Formula, System, Method, Remark, Adsorption energy difference from the bare surface (positive if weaker) [eV]
HI on Br-precovered Mo(110) (6.2 Br/nm²), slab cell with a surface area of 1.12 nm², rev-vdW-DF2, this method missed its lab check on clean surfaces; an adsorbed state may be short-lived, 0.28
Ru(acac)3 adsorbed on Ru(0001) precovered with 15.7 Si per nm², "1.59 nm² cell, acac: acetylacetonate", rev-vdW-DF2, this method missed its lab check on clean surfaces; the search may have missed a lower arrangement of the layer; it binds differently on the clean surface, 2.15